Computed values

ferroelectric Pca2_1 Hf0.5Zr0.5O2(001) film sandwiched between W(110) electrodes under short-circuit conditions, 8 cation planes thick, ordered alloy, bcc W strained to fit the film, abrupt single-domain model, polarization counted from cubic fluorite, with Nb in place of the metal of the electrode's first plane at its top interface, polarized away from the top interface, planes counted from the interface that the polarization points away from; r2SCAN+rVV10 (remark: not checked against measurements); density of states at the Fermi level in cation plane 1: 0.15 per eV per cation; density of states at the Fermi level in cation plane 2: 0.0074 per eV per cation; density of states at the Fermi level in cation plane 3: 0.00060 per eV per cation; density of states at the Fermi level in cation plane 4: 5.5e-05 per eV per cation; density of states at the Fermi level in cation plane 5: 5.2e-05 per eV per cation; density of states at the Fermi level in cation plane 6: 0.00061 per eV per cation